Simulation summary

AgAlScZn [F-43m, cubic], (110) slab, 6.8 Å film by HSE06 → electron work function 4.15 eV
Ag$_3$Bi$_8$CdS$_{15}$ [P1, triclinic], middle pair by r²SCAN → calculated widest band gap in the vicinity of the Fermi level 0.897 eV, calculated highest occupied to lowest unoccupied eigenvalue gap 0.000 eV
IrPt$_2$Ti [P4/mmm, tetragonal], Au-on-Pt substitution, 1 in 16 by PBEsol → density of states within about 0.4 eV of the Fermi energy 0.496 states/eV per atom
BaAgBiS₃ (010) surface [P2₁/m], film thickness 8.2 Å by PET-OMAD-S+D3(BJ) (machine-learned potential) → surface formation energy 0.87 J/m2
AlMo [Fd-3m, cubic], (001) slab, 7.7 Å film by HSE06 → density of states within about 0.2 eV of the Fermi energy 0.651 states/eV per atom
AlGaN$_4$Sc$_2$ [C2/m, monoclinic] by LDA → calculated direct band gap 1.513 eV
MgH6Cu3O6Cl2 [P-3m1] by HSEsol → calculated widest band gap in the vicinity of the Fermi level 3.643 eV, calculated highest occupied to lowest unoccupied eigenvalue gap 3.643 eV, largest local spin magnetic moment μ$_{spin}$ 0.760 μB
Zn4SSeTe2 [R3m], Sb substituting for Zn (next to 3 S and 1 Te), 1 in 16 by HSE06 → calculated widest band gap in the vicinity of the Fermi level 0.777 eV, calculated highest occupied to lowest unoccupied eigenvalue gap 0.777 eV, total magnetic moment per cell 1 μB, largest local spin magnetic moment μ$_{spin}$ 0.340 μB
A15 SbTi$_3$, In-on-Sb substitution, 1 in 8 by r²SCAN → substitution energy E$_{sub}$ 1.00 eV
Cd$_4$O$_5$Zn [R3m, rhombohedral], (11-20) slab, 7.0 Å film by PBEsol → surface formation energy 0.74 J/m2
BrIN$_2$Sr$_4$ [R-3m, rhombohedral], neutral native Sr interstitial, 32-atom cell, from the pure elements by LDA (remark: doubtful: it includes the strain energy of another functional's geometry) → formation energy 4.06 eV
As$_3$CdCsMg$_3$ [Pmm2, orthorhombic], neutral vacant Mg site (site 1 of 3), 32-atom cell, from the pure elements by r²SCAN → formation energy 3.28 eV
PdPt [P-6m2, hexagonal], neutral Pd-on-Pt antisite, 36-atom cell, Pt-rich by PBEsol → formation energy 0.02 eV
Hf$_2$Zr$_7$ [P-62m, hexagonal], (10-10) slab, 14.9 Å film by PET-OMat-S (machine-learned potential) → surface formation energy 1.73 J/m2
C$_4$HfSi$_2$W [P3m1, trigonal], N-on-C substitution (next to 4 Si), 1 in 16 by r²SCAN → density of states within about 0.4 eV of the Fermi energy 0.348 states/eV per atom
Pt$_3$Rh [I4/mmm, tetragonal] by PBEsol → density of states within about 0.4 eV of the Fermi energy 1.576 states/eV per atom